Computed values

Within r2SCAN+rVV10, the (011) surface plane of GeHg₁₀S₈Se₄Tc (space group P1, #1) is found to have a surface energy σ of 0.29 J/m2.

Within r2SCAN, the (110) surface plane of La₈Pd₉Se₁₂ (space group I4̄2d, #122) (remark: perhaps lowered by a distortion) is found to have a surface energy σ of 0.76 J/m2.

The (0001) surface plane of GaInS₃ (space group R3m, #160) was studied in r2SCAN+rVV10 (remark: may be polar), where its surface energy σ equals 0.23 J/m2.

Within r2SCAN, the (112) surface plane of scheelite-type rubidium perrhenate is found to have a surface energy σ of 0.19 J/m2.